Simulation summary

When the B interstitial (B_i) in Ni2Si [#62] (another low-energy site, B coordinated by 6 Ni and 3 Si, 1.30 Å from the closest ideal Si lattice site) is calculated with r²SCAN (remark: rough, from a coarse k-mesh), the relaxation volume ΔV_rel is 8.6 Å3.

We ran r²SCAN on a Cl atom occupying a S lattice site neighboring a vacancy on the Zn sublattice (ClS–VZn) in zinc-blende ZnS [#216] (most favourable atomic arrangement for each defect charge) (remark: not checked against measurements) and found that its relaxation volume in charge state -1 with the Fermi level at the valence band maximum is -5.4 Å3, its relaxation volume ΔV_rel of the -1 charge state, Fermi energy at the conduction band edge is -14.8 Å3, its linear strain dependence of the formation energy under in-plane biaxial tension on (001), defect charge -1, Fermi level pinned at the valence band edge is 21 meV/% and its strain derivative of the defect formation energy under uniaxial tension along [110], charge state -1, Fermi level at the VBM is 11 meV/%.

We ran r²SCAN on Ca on La's site next to a vacancy of La in hexagonal La2O3 [P-3m1] (in the lowest form on its migration path) (remark: the pair may not be bound; a rival form or path lies close; an unsure charge correction; not checked against measurements) and found that its relaxation volume in charge state -4 with the Fermi level at the valence band maximum is 6.8 Å3 and its relaxation volume ΔV_rel of the -4 charge state, Fermi energy at the conduction band edge is 5.7 Å3.

We ran HSE on a C atom occupying an O lattice site neighboring a Hf atom occupying a Si lattice site (CO–HfSi) in low quartz (SiO2) (most favourable atomic arrangement for each defect charge) (remark: depends on the cell's size; not checked against measurements) and found that its relaxation volume in charge state +1 with the Fermi level at the valence band maximum is 9.6 Å3 and its relaxation volume ΔV_rel of the +1 charge state, Fermi energy at the conduction band edge is 26.5 Å3.

When a Ga atom occupying a Si lattice site neighboring a C interstitial (Ga_Si–C_i) in 4H-SiC [#186] (most favourable atomic arrangement for each defect charge) is calculated with DD-r2SCAN (remark: not checked against measurements), the relaxation volume in charge state 0 is 14.8 Å3, the dE_f/dε for biaxial strain in the (001) plane, tension positive, q = 0 is -463 meV/%, the rate of change of the formation energy with uniaxial-stress tensile strain along [100], q = 0, lowest value over orientations is -315 meV/% and the strain sensitivity of the defect formation energy under [100] uniaxial tensile stress, signed maximum over orientations (q = 0) is -119 meV/%.

When a Nb atom occupying a Zr lattice site neighboring an O interstitial (Nb_Zr–O_i) in monoclinic ZrO2 (most favourable atomic arrangement for each defect charge) is calculated with DD-r2SCAN (remark: not checked against measurements), the relaxation volume in charge state -1 with the Fermi level at the valence band maximum is -2.6 Å3, the relaxation volume ΔV_rel of the -1 charge state, Fermi energy at the conduction band edge is -2.9 Å3, the linear strain dependence of the formation energy under in-plane biaxial tension on (001), defect charge -1, Fermi level pinned at the valence band edge is 117 meV/% and the strain derivative of the defect formation energy under uniaxial tension along [100], charge state -1, Fermi level at the VBM is 52 meV/%.

We ran HSE on an Y atom occupying a Hf lattice site neighboring a vacancy on the O sublattice (YHf–VO) in ordered Hf0.5Zr0.5O2 [#7] (ordered alloy, ground-state structure in each charge state) (remark: not checked against measurements) and found that its relaxation volume in charge state 0 is 4.4 Å3.

We ran r²SCAN on a F atom occupying an O lattice site neighboring a Zr atom occupying an Y lattice site (FO–ZrY) in cubic Y2O3 [#206] (most favourable atomic arrangement for each defect charge) (remark: not checked against measurements) and found that its relaxation volume in charge state +1 with the Fermi level at the valence band maximum is -2.4 Å3 and its relaxation volume ΔV_rel of the +1 charge state, Fermi energy at the conduction band edge is 1.9 Å3.

We ran r²SCAN on a Pb atom occupying an Al lattice site (PbAl) in α-Al2O3 [#167] (most favourable atomic arrangement for each defect charge) (remark: not checked against measurements) and found that its relaxation volume in charge state +1 with the Fermi level at the valence band maximum is 13.0 Å3, its relaxation volume ΔV_rel of the +1 charge state, Fermi energy at the conduction band edge is 21.0 Å3, its linear strain dependence of the formation energy under in-plane biaxial tension on (001), defect charge +1, Fermi level pinned at the valence band edge is -286 meV/% and its strain derivative of the defect formation energy under uniaxial tension along [100], charge state +1, Fermi level at the VBM is -101 meV/%.

We ran r²SCAN on migration of the I interstitial in TiSi2 [#70] (between jumps I replaces a lattice Si and forces it out, taken at the rate-limiting saddle for 3D migration, where I adjoins 4 Si and 5 Ti and host Si lies off the regular sites) (remark: rough, from a coarse k-mesh) and found that its relaxation volume ΔV_rel is 37.1 Å3.

We ran r²SCAN on migration of the He interstitial in RhSi [#62] (helium substitutes for and ejects a lattice silicon atom during migration, bottleneck saddle for 3D percolation, 4 Rh and 3 Si around He, host Si pushed off the lattice sites) (remark: rough, from a coarse k-mesh) and found that its relaxation volume ΔV_rel is 10.0 Å3.

When a substitutional Be dopant (BeAu) in Au is calculated with GGA-PBEsol (remark: this method missed its lab check), the relaxation volume ΔV_rel is -5.1 Å3, the biaxial strain coefficient of the formation energy, (111) plane, tensile strain positive is 34 meV/%, the strain sensitivity of the defect formation energy under [100] uniaxial tensile stress, signed minimum over orientations is -5 meV/% and the dE_f/dε for uniaxial stress ∥ [100] (ε > 0 in tension, max. over orientations) is 9 meV/%.